First-principles data

When gadolinium disulfide(001) (P21/c, monoclinic) (t_film = 3.9 Å) is calculated with PBEsol+SOC, the electron affinity (EA) is 4.6 eV.

When a sheet of ZrSn3Se8 (P2/m, monoclinic) (layer count 1) is calculated with SOGGA, the electron affinity (EA) is 5.7 eV.

We ran r²SCAN on CsLiZrF6(11-20) (P312, trigonal) (t_film = 8.2 Å) and found that its electron affinity (EA) is 2.4 eV.

We ran WC on Mg2CdZnSe4(100) (I-42m, tetragonal) (t_film = 5.9 Å) and found that its electron affinity (EA) is 4.9 eV.